Computed values

| Compound | Space group | System | Theory | Remark | Result |
|---|---|---|---|---|---|
| ordered In0.375Ga0.25Al0.375N | #35 | neutral Al_Ga (site 1 of 2), supercell of 32 atoms | DD-PBE0 | - | calculated largest eigenvalue gap in the neighborhood of the Fermi level 2.262 eV; calculated occupied-unoccupied gap 2.262 eV |
| K3BAs2 | C2/c | Te substituting for As, 1 in 8 | PBEsol | doubtful | calculated largest eigenvalue gap in the neighborhood of the Fermi level 0.764 eV |
| β-K2SO4-type Ba2SiO4 | - | Sb_Si, sublattice concentration 1/4 | HISS | doubtful | calculated largest eigenvalue gap in the neighborhood of the Fermi level 2.333 eV |
| ZnGeO3 ilmenite | - | Pt_Zn, sublattice concentration 1/8 | DSH | - | calculated largest eigenvalue gap in the neighborhood of the Fermi level 3.533 eV; calculated occupied-unoccupied gap 3.533 eV; total spin moment m_s of the cell 2 μ_B; maximum local spin moment 1.411 μ_B |
| Mg3Zn4O7 | #12 | neutral v_Zn (site 2 of 2), supercell of 28 atoms | DD-RSH-CAM | doubtful: the run may have ended in a false, metastable or unconverged electronic or spin state | calculated largest eigenvalue gap in the neighborhood of the Fermi level 3.355 eV; calculated occupied-unoccupied gap 0.000 eV; maximum local spin moment 0.661 μ_B |
| Sr2LaTaO6 | #14 | neutral v_O (site 1 of 3), supercell of 40 atoms | HSE06 | - | calculated largest eigenvalue gap in the neighborhood of the Fermi level 3.769 eV; calculated occupied-unoccupied gap 1.470 eV |
| CsAuS | #63 | Sb_S, sublattice concentration 1/8 | HSEsol | - | calculated largest eigenvalue gap in the neighborhood of the Fermi level 1.346 eV; calculated occupied-unoccupied gap 1.121 eV; total spin moment m_s of the cell 1 μ_B; maximum local spin moment 0.441 μ_B |
| ordered In0.2Al0.8As0.5Sb0.5 | #1 | P_As (site 2 of 5), sublattice concentration 1/10 | HSE06 | - | calculated largest eigenvalue gap in the neighborhood of the Fermi level 1.002 eV; calculated occupied-unoccupied gap 1.002 eV |